Calculations on a surface W atom (bonded to 10 W, and to C of the adsorbate; level with the adsorbate-free surface's top heavy atom) beside intact adsorbed CO2 on bare W(110) (coverage 0.88 per nm²) with r2SCAN on r2SCAN+rVV10 geometries (remark: at best metastable, as a reacted form is lower) yield a net Bader charge of the tungsten atom in the ground state of 0.26 e and a Bader charge on W in the core-hole state, including the charge of the hole of -0.33 e.